half-Heusler MgCuBi / r2SCAN / density: 7.66 g/cm^3 / energy relative to the most stable decomposition products: 29 meV per atom / cohesion energy: 2.78 eV/atom / total density of states (TDOS) at EF: 0.15 per eV per atom
Ca2Sc2FeAl3 (P4/mmm) / r2SCAN / density: 2.93 g/cm^3 / energy relative to the most stable decomposition products: 227 meV per atom / cohesion energy: 3.58 eV/atom / total density of states (TDOS) at EF: 0.60 per eV per atom
Mn₃Si₂Se₆ (P3̄1c) / r2SCAN / density: 4.67 g/cm^3 / energy relative to the most stable decomposition products: 9 meV per atom / cohesion energy: 3.83 eV/atom
ZrSnTe₄ (Cmc2₁) / r2SCAN+rVV10 / density: 6.20 g/cm^3 / energy relative to the most stable decomposition products: 7 meV per atom / cohesion energy: 3.85 eV/atom
Cu₇V₆O₁₉ (P1̄) / r2SCAN+U / density: 5.11 g/cm^3 / energy relative to the most stable decomposition products: 0 meV per atom
HgCd₂O₃ (R3̄m) / r2SCAN / density: 8.68 g/cm^3 / energy relative to the most stable decomposition products: 7 meV per atom / cohesion energy: 2.83 eV/atom
Nb₃SeS₃ (P6₃/m) / r2SCAN / density: 5.24 g/cm^3 / energy relative to the most stable decomposition products: 38 meV per atom / cohesion energy: 5.58 eV/atom / total density of states (TDOS) at EF: 0.44 per eV per atom
BaMg₂Sb₂ (P3̄m1) / r2SCAN / density: 4.38 g/cm^3 / energy relative to the most stable decomposition products: -112 meV per atom / cohesion energy: 3.08 eV/atom [experimental value: density = 4.47 g/cm³ (Al2CaSi2 type, X-ray density)]
Ti₅O₂ (C2/c) / r2SCAN / density: 4.98 g/cm^3 / energy relative to the most stable decomposition products: 15 meV per atom / cohesion energy: 5.87 eV/atom / total density of states (TDOS) at EF: 0.39 per eV per atom
CaSc₂O (P6₃/mmc), spin-paired calculation / r2SCAN / density: 3.01 g/cm^3 / cohesion energy: 4.63 eV/atom / total density of states (TDOS) at EF: 0.554 per eV per atom
Cd₂GeSiP₄ (I4̄) / r2SCAN / density: 4.28 g/cm^3 / energy relative to the most stable decomposition products: 0 meV per atom / cohesion energy: 3.26 eV/atom
Ni₅Si₂ (Cccm) / r2SCAN / density: 7.66 g/cm^3 / energy relative to the most stable decomposition products: 45 meV per atom / cohesion energy: 5.09 eV/atom / total density of states (TDOS) at EF: 0.49 per eV per atom [experimental value: Ni5Si2 (hexagonal, P321): density = 7.58 g/cm³]
Fe5Cr(PO4)6 (R3) / r2SCAN+U / density: 3.52 g/cm^3 / energy relative to the most stable decomposition products: 38 meV per atom
Al2TeSe2 (I41md) / r2SCAN / density: 3.90 g/cm^3 / energy relative to the most stable decomposition products: -21 meV per atom / cohesion energy: 3.78 eV/atom
ZnIn₂SiAs₄ (I4̄2m) / r2SCAN / density: 5.21 g/cm^3 / energy relative to the most stable decomposition products: 28 meV per atom / cohesion energy: 3.11 eV/atom
A15 Ti₃Pt / r2SCAN / density: 8.82 g/cm^3 / cohesion energy: 5.63 eV/atom / total density of states (TDOS) at EF: 0.712 per eV per atom